First-principles data

[r2SCAN meta-GGA] Pt3Ga2Sb (Cmcm): states at the Fermi level = 0.39 per eV per atom
[r2SCAN meta-GGA] Hf6Sn2B (P-62m): energy of formation = -0.45 eV/atom